DFT-PBEsol predicts that the intermetallic Hf5NbRu4(101) surface in P4/mmm (12.6-Å-thick slab) has a surface formation energy of 2.90 J/m².